DFT results

r²SCAN+rVV10 predicts that tetragonal RbLaSe4 (P4/nbm) has a calculated least direct gap of 1.65 eV.
DFT-HSE06 predicts that fergusonite LuNbO4 (C2/c) has a calculated least direct gap of 5.32 eV.
DFT-r2SCAN gives orthorhombic Tb2SeS2 (Pnma) (remark: 4f levels left out) a calculated least direct gap of 0.81 eV.
r²SCANh predicts that orthorhombic Ti3GeO8 (Cmmm) has a calculated least direct gap of 2.88 eV, a density of 4.74 g/cm³ and an energy above competing phases of 34 meV/atom.
r²SCANh gives monoclinic Au(NO2)(NO3)4 (P2_1/c) a calculated least direct gap of 3.38 eV, a density of 3.17 g/cm³ and an energy above competing phases of -44 meV/atom.
DFT-HSE06 gives rhombohedral Mg2GaSbO6 (R3) a calculated least direct gap of 4.71 eV, a calculated band gap with spin-orbit coupling of 4.55 eV, a density of 5.40 g/cm³ and an energy above competing phases of 30 meV/atom.
DFT-HSE06 gives orthorhombic Cu2GeO3 (Cmc2_1) a calculated least direct gap of 2.10 eV.
DFT-HSE06 gives trigonal CaBe2As2 (P-3m1) a calculated least direct gap of 2.10 eV.
DFT-HSE06 predicts that cubic ordered Hg0.25Cd0.75S (P-43m) has a calculated least direct gap of 1.66 eV and a calculated band gap with spin-orbit coupling of 1.65 eV.
DFT-HSE06 predicts that Mg3MoN4 (Pmn21) has a calculated least direct gap of 4.34 eV.
DFT-HSE06 predicts that orthorhombic CsCuHfTe3 (Cmcm) has a calculated least direct gap of 0.38 eV and a calculated band gap with spin-orbit coupling of 0.18 eV.
DFT-HSE06 gives monoclinic Ba3Ca2Si2N6 (C2/c) a calculated least direct gap of 2.77 eV and a calculated band gap with spin-orbit coupling of 2.63 eV.
DFT-HSE06 gives orthorhombic BaMg2S3 (Immm) a calculated least direct gap of 3.34 eV.
DFT-HSE06 gives monoclinic Ba3Al3N5 (C2/c) a calculated least direct gap of 2.93 eV.
DFT-HSE06 gives orthorhombic ordered Sn0.5Ge0.5O2 (Cmmm) a calculated least direct gap of 2.97 eV.
DFT-HSE06 predicts that columbite FeNb2O6 has a calculated least direct gap of 2.00 eV and a calculated band gap with spin-orbit coupling of 1.99 eV. Experimentally, it has a band gap of 2.08 eV (columbite, Fe2+ to Nb5+ charge transfer) and an optical gap of 2.08 eV (columbite, Fe2+ to Nb5+ charge-transfer transition).
DFT-HSE06 predicts that monoclinic LiLuW2O8 (P2/c) has a calculated least direct gap of 5.21 eV.
DFT-r2SCAN gives tetragonal Ba2VO4 (I4/mmm) a calculated least direct gap of 0.75 eV.
HSEsol predicts that monoclinic Mg2CdSe3 (Cc) has a calculated least direct gap of 2.79 eV, a calculated band gap with spin-orbit coupling of 2.66 eV, a density of 4.15 g/cm³ and an energy above competing phases of 21 meV/atom.
DFT-HSE06 gives NdScTe3 (Cmcm) (remark: 4f levels left out) a calculated least direct gap of 0.83 eV.
DFT-r2SCAN predicts that orthorhombic Ag2SiO3 (P2_12_12_1) has a calculated least direct gap of 1.01 eV.
DFT-HSE06 predicts that orthorhombic BaSrCe2O6 (Pmc2_1) has a calculated least direct gap of 4.17 eV.
DFT-HSE06 predicts that monoclinic Sr5CaO6 (C2/m) has a calculated least direct gap of 4.95 eV, a calculated band gap with spin-orbit coupling of 4.82 eV, a density of 4.80 g/cm³ and an energy above competing phases of 16 meV/atom.
DFT-HSE06 predicts that orthorhombic BaTiOF4 (Pbcm) has a calculated least direct gap of 5.25 eV, a calculated band gap with spin-orbit coupling of 5.25 eV, a density of 4.60 g/cm³ and an energy above competing phases of -18 meV/atom.
r²SCAN+U predicts that BaMn2O(PO4)2 (Pnma) has a calculated least direct gap of 0.58 eV.
DFT-HSE06 gives tetragonal TaVO4 (I4_1md) a calculated least direct gap of 2.81 eV and a calculated band gap with spin-orbit coupling of 2.77 eV.
DFT-HSE06 gives K2HgSnTe4 (I-42m) a calculated least direct gap of 1.58 eV, a density of 5.31 g/cm³ and an energy above competing phases of -8 meV/atom.
DFT-HSE06 predicts that tetragonal Ba2AgTeO6 (I4/m) has a calculated least direct gap of 1.62 eV.
r²SCANh gives Sr3W2O9 (C2/c) a calculated least direct gap of 4.17 eV, a calculated band gap with spin-orbit coupling of 4.10 eV, a density of 7.15 g/cm³ and an energy above competing phases of 17 meV/atom.
HSEsol gives Sr3Al2As4 (Pnma) a calculated least direct gap of 1.92 eV, a calculated band gap with spin-orbit coupling of 1.84 eV, a density of 4.41 g/cm³ and an energy above competing phases of 16 meV/atom. In the lab, Sr3Al2As4 (monoclinic, C2/c) shows a density of 4.259 g/cm³ (200 K, from X-ray cell).
DFT-HSE06 predicts that tetragonal AgBTe2 (I-42d) has a calculated least direct gap of 1.89 eV and a calculated band gap with spin-orbit coupling of 1.71 eV.
r²SCANh gives tetragonal Sr3Cu2O4Cl2 (I4/mmm) a calculated least direct gap of 2.64 eV, a calculated band gap with spin-orbit coupling of 1.77 eV, a density of 4.97 g/cm³ and an energy above competing phases of 1 meV/atom.